DFT results

r2SCAN+rVV10 gives the CoAl(110)/N-terminated Ta<sub>2</sub>N(−12−11) (ε-Fe2N type) interface an ideal work of separation of 3.63 J/m2, an effective work of adhesion min(W<sub>sep</sub>, 2γ_metal) of 3.63 J/m2, an equilibrium wetting angle θ<sub>eq</sub> of 69.0 ° and a metal–substrate distance of 1.41 Å.
r2SCAN+rVV10 with HSE06 band edges gives Sb(0001) on HfO2(−111) (baddeleyite structure) an electron injection barrier of 2.01 eV.
r2SCAN+rVV10 with HSE06 band edges predicts that a bilayer with HfS<sub>3</sub> on top of MgAl<sub>2</sub>Se<sub>4</sub> (remark: this method failed a lab check: barrier for holes) has a VBO (bottom layer relative to the top layer) of 1.19 eV.
r2SCAN+rVV10 with HSE06 band edges gives GeSe(001) [Pnma] on a CaF<sub>2</sub>(110) [Fm-3m] substrate, lattice match 2 a VBO (film relative to the substrate) of 4.61 eV and a CBO (film relative to the substrate) of -3.55 eV.